| compound | case | theory | remark | free energy of the pre-reaction complex with respect to the isolated reactants at 25 °C [kJ/mol] | G_rel of the 1st TS (forming Si–F bond, 25 °C, zero at separated reactants) [kJ/mol] | Gibbs free energy change for forming the intermediate adduct from the separated reactants at 25 °C [kJ/mol] | Gibbs free energy of TS2 (Si–O bond cleavage with H transfer) relative to the separated reactants at 25 °C [kJ/mol] | G_rel of the product complex (25 °C, reference: infinitely separated reactants) [kJ/mol] |
|---|---|---|---|---|---|---|---|---|
| F⁻-induced Si–O bond scission of Si(OH)3-OH in water | 1 further explicit water, etchant at 1 mol/L, associative path | LC-ωPBE-D3(BJ)/SMD//B3LYP-D4 | this method missed its lab check; with so few waters the separated reactants lie too high, so the etchant seems too reactive | -10.7 | 8.8 | -4.5 | 53.7 | 5.4 |